Computed values

Task: estimate the DFT-r2SCAN result for L21 Co₂ZrSn.
Answer: bulk modulus 162 GPa

Task: estimate the Meep, on r2SCAN with the gap of HSE06 result for tetragonal Ca₄LaBiTe₄ (calcium lanthanum bismuth telluride) (space group I4/m).
Answer: wire-grid extinction ratio at 248 nm 49.3 dB and wire-grid transmittance at 248 nm 42 %

Task: estimate the DFT-r2SCAN result for Cs2GaP (space group Fmmm).
Answer: net moment 0.00 μB per atom

Q: What does full matrix elements in PBEsol, on HSE06's bands give for α-V2O5 (space group Pmmn) (carriers: holes)?
A: The hole mobility from full matrix elements is 7 cm²/(V s).

Q: What does DFT-r2SCAN give for hexagonal CsHf₃Bi₄Te (cesium hafnium bismuth telluride) (space group P6/mmm)?
A: The volume is 33.9 Å³ per atom.

Task: estimate the DFT-HSE06 result for triclinic SrCdSn₂O₆ (strontium cadmium tin oxide) (space group P1̄).
Answer: volume 13.8 Å³ per atom

Task: estimate the Boltzmann transport at a constant relaxation time (r2SCAN's bands fitted to HSE06's, with spin-orbit coupling) result for rhombohedral AgGe₂SbTe₄ (space group R3̄m) (temperature: 600, bands: hse06, doping: 21).
Answer: Seebeck coefficient with 10²¹ holes per cm³ at 600 K from the bands alone 83 μV/K, conductivity mass with 10²¹ holes per cm³ at 600 K 0.38 mₑ, complexity factor with 10²¹ holes per cm³ at 600 K 7.6, peak power factor with holes at 600 K for 10 fs 68.1 μW/(cm K²), peak power factor with holes at 600 K for 10 fs along the best axis 69.7 μW/(cm K²) and ratio of the best axis's peak power factor with holes at 600 K to the worst axis's at that doping 1.0

Q: What does DFT-r2SCAN give for the (101̄0) facet of hexagonal Au-In compound Au₂In₃ (space group P6₃/mmc)?
A: The work function is 4.04 eV.